Simulation summary

Within PBE, trigonal CdGeN2 [P3m1, trigonal] is found to have a density of 6.294 g/cm³, a mean distance to the nearest neighbour of 1.946 Å, a lattice constant a of 3.334 Å, a lattice constant c of 5.838 Å and a mean distance from the Cd site to its 4 nearest neighbours of 2.219 Å.